Computed values

1. atomic F adsorbed on amorphous Al2O3 with 7.2 OH per nm², coverage 0.90 per nm²: r2SCAN+rVV10 (remark: one small patch, and a learned potential made the glass; the surface is metastable, as it has a lower form; a bond of the surface opens) shortest F_ads–Al_surf bond distance 1.67 Å
2. aqueous-phase scission of the silicon–oxygen bond in SiF3-OSi(OH)F2 (a molecular model for SiO2) by the OH⁻ ion, 3 further explicit waters, etchant at 1 mol/L, associative path: B3LYP-D4/C-PCM (remark: this method missed its lab check) ΔG(lower → upper point) at T = 25 °C using the barrier-determining pair from ωB97M-V 65.4 kJ mol⁻¹